DFT results

formula, symmetry, method, result
BaSrIn2N2, Imma, DFT (r2SCAN), lattice constant a 5.618 Å; lattice constant b 5.701 Å; lattice constant c 16.81 Å; density 5.952 g/cm³; mean distance to the nearest neighbour 2.265 Å
HgInAlTe4, I-4, SCAN, electron effective mass 0.11 m_e
MgYPdCu, F-43m, SG4, volume 18.2 Å³/atom
FeCo2Zn, Fm-3m, TM, density of states within about 0.2 eV of the Fermi level 0.760 states/eV per atom; mean Fermi velocity 2.687 10⁵ m/s; spin polarisation near the Fermi level -47.56 %; largest spin moment on one atom 2.615 μB